Simulation summary

Crystal, System, Functional, Remark, "Lower bound on log10 of the ratio of uptake rates, Ru(0001) to SiOCH, at 150 °C", "Lower bound on log10 of the ratio of uptake rates, Ru(0001) to SiOCH, at 250 °C", "Lower bound on log10 of the ratio of uptake rates, Ru(0001) to SiOCH, at 350 °C", Upper limit of log10 of the uptake rate on Ru(0001) over that on SiOCH at 150 °C, Upper limit of log10 of the uptake rate on Ru(0001) over that on SiOCH at 250 °C, Upper limit of log10 of the uptake rate on Ru(0001) over that on SiOCH at 350 °C
"bare Ru(0001) versus methylated amorphous SiO2 (a model of SiOCH), with 2.8 Si-CH3 and 1.4 OH per nm²", "initial uptake of (benzene)(1,3-cyclohexadiene)ruthenium after the inhibitor bis(dimethylamino)dimethylsilane (100 Pa; a layer with a one-molecule gap in each cell wherever it stays, which leaves SiOCH with none), precursor at 10 Pa", transition-state theory on optB88-vdW//r²SCAN+rVV10 (no better than guessing on published processes), "r2SCAN+rVV10 missed its lab check on sticking probabilities; first steps on ideal surfaces, not a film's selectivity; one patch of a glass that a learned potential made; the limits are for a further step that takes 1 s or no time; the slab may have a lower form; this approach missed its lab check on selectivity; uptake on Ru(0001) may be too high; uptake on SiOCH may be too low", 7.2, 7.1, 6.9, 10.0, 11.8, 13.1